Computed values

r2SCAN gives Pr2O2S (P-3m1, no. 164) (T = 300 K) a force from third-order IFCs as % of that from second-order IFCs at classical thermal displacements of 15, a percentage of the inverse lifetime of heat-carrying phonons due to four-phonon collisions of 4 and a percentage of lattice thermal conductivity from wave-like tunnelling of 1. r2SCAN gives D88 Zr5Si3 (T = 300 K) a force from third-order IFCs as % of that from second-order IFCs at classical thermal displacements of 12, a percentage of the inverse lifetime of heat-carrying phonons due to four-phonon collisions of 2 and a percentage of lattice thermal conductivity from wave-like tunnelling of 1.